Si2GeSn (Fmm2), -1% uniaxial strain along [010]
functional: r2SCAN
distance from Si to its farthest first-shell neighbor: 2.622 Å
⟨ε<sub>⊥</sub>⟩: 0.254 %